We ran r²SCAN-D4//ωB97X-D3(BJ) on the reaction SnH2(CF3)(g) → SnH(CF3)(g) + H(g) (remark: not checked against measurements) and found that its bond dissociation energy at 0 K is 2.01 eV.
When the gas-phase dissociation AsH2(NHMe) → AsH2 + NHMe is calculated with r²SCAN-D4//ωB97X-D3(BJ) (remark: not checked against measurements), the bond dissociation energy at 0 K is 2.28 eV.
We ran ωB97M-V//ωB97X-D3(BJ) on the gas-phase dissociation InMe2(NMe3) → InMe2 + NMe3 (remark: not checked against measurements) and found that its bond dissociation energy at 0 K is 0.68 eV.
When the gas-phase dissociation Nb(NtBu)(NEt2)3 → Nb(NtBu)(NEt2)2 + NEt2 is calculated with r²SCAN-D4//ωB97X-D3(BJ) (remark: not checked against measurements), the bond dissociation energy at 0 K is 3.33 eV.
When the gas-phase dissociation SnMe3(NHtBu) → SnMe3 + NHtBu is calculated with PBE0-D3(BJ)//ωB97X-D3(BJ) (remark: not checked against measurements), the bond dissociation energy at 0 K is 2.92 eV.
We ran ωB97M-V//ωB97X-D3(BJ) on the gas-phase dissociation Bi(vinyl) → Bi + C2H3 (remark: not checked against measurements) and found that its bond dissociation energy at 0 K is 2.19 eV.
When the gas-phase dissociation Mo(EtCp)(CO)(NO) → Mo(EtCp)(CO) + NO is calculated with ωB97M-V//ωB97X-D3(BJ) (remark: not checked against measurements; far from the other functionals), the bond dissociation energy at 0 K is 3.01 eV.
When the gas-phase dissociation Cu(acac)(SMe2) → Cu(acac) + Me2S (acac: acetylacetonato) is calculated with B2GP-PLYP-D3(BJ)//ωB97X-D3(BJ) (remark: not checked against measurements), the bond dissociation energy at 0 K is 1.38 eV.
We ran ωB97M-V//ωB97X-D3(BJ) on the gas-phase dissociation Ru(CO)4(CNMe) → Ru(CO)3(CNMe) + CO (CNMe: methyl isocyanide) (remark: not checked against measurements) and found that its bond dissociation energy at 0 K is 1.29 eV.
When the reaction TiCl3I(g) → TiCl2I(g) + Cl(g) is calculated with PBE0-D3(BJ)//ωB97X-D3(BJ) (remark: not checked against measurements), the bond dissociation energy at 0 K is 3.80 eV.
We ran r²SCAN-D4//ωB97X-D3(BJ) on the gas-phase dissociation AlMe2(OtBu) → AlMe(OtBu) + CH3 (remark: not checked against measurements) and found that its bond dissociation energy at 0 K is 3.23 eV.
We ran CCSD(T)//ωB97X-D3(BJ) on the gas-phase dissociation InH2Et → InH2 + C2H5 (remark: not checked against measurements) and found that its bond dissociation energy at 0 K is 2.53 eV.
We ran r²SCAN-D4//ωB97X-D3(BJ) on the dissociation of gaseous SiCl3(OAc) into SiCl3 and OAc (remark: not checked against measurements) and found that its bond dissociation energy at 0 K is 4.47 eV.
We ran PBE0-D3(BJ)//ωB97X-D3(BJ) on the dissociation of gaseous B(SiH3)Cl2 into BCl2 and SiH3 (remark: not checked against measurements) and found that its bond dissociation energy at 0 K is 3.54 eV.
When the reaction ScCl2I(g) → ScCl2(g) + I(g) is calculated with PBE0-D3(BJ)//ωB97X-D3(BJ) (remark: not checked against measurements), the bond dissociation energy at 0 K is 3.77 eV.
We ran PBE0-D3(BJ)//ωB97X-D3(BJ) on the gas-phase dissociation SiF3I → SiF2I + F (remark: not checked against measurements) and found that its bond dissociation energy at 0 K is 6.45 eV.
We ran r²SCAN-D4//ωB97X-D3(BJ) on the gas-phase dissociation Ru(acac)(cod) → Ru(cod) + acac (acac: acetylacetonato, cod: 1,5-cyclooctadiene) (remark: not checked against measurements) and found that its bond dissociation energy at 0 K is 4.32 eV.
We ran PBE0-D3(BJ)//ωB97X-D3(BJ) on the gas-phase dissociation Si(vinyl)Cl → Si(vinyl) + Cl (remark: not checked against measurements) and found that its bond dissociation energy at 0 K is 4.46 eV.
We ran B2GP-PLYP-D3(BJ)//ωB97X-D3(BJ) on the gas-phase dissociation SnEtCl → SnEt + Cl (remark: not checked against measurements) and found that its bond dissociation energy at 0 K is 3.98 eV.
When the gas-phase dissociation SiCl3(Me-amd) → SiCl2(Me-amd) + Cl (Me-amd: N,N'-dimethylacetamidinato) is calculated with ωB97M-V//ωB97X-D3(BJ) (remark: not checked against measurements), the bond dissociation energy at 0 K is 4.70 eV.
We ran r²SCAN-D4//ωB97X-D3(BJ) on the gas-phase dissociation Nb(NtBu)Cl3 → Nb(NtBu)Cl2 + Cl (remark: not checked against measurements) and found that its bond dissociation energy at 0 K is 4.67 eV.
We ran ωB97M-V//ωB97X-D3(BJ) on the gas-phase dissociation PH2(tBu) → PH2 + tBu (remark: not checked against measurements) and found that its bond dissociation energy at 0 K is 2.79 eV.
When the gas-phase dissociation Mg(OH)(OMe) → Mg(OH) + OCH3 is calculated with PBE0-D3(BJ)//ωB97X-D3(BJ) (remark: not checked against measurements), the bond dissociation energy at 0 K is 3.76 eV.
We ran PBE0-D3(BJ)//ωB97X-D3(BJ) on the reaction CHFBrI(g) → CHFBr(g) + I(g) (remark: not checked against measurements) and found that its bond dissociation energy at 0 K is 2.05 eV.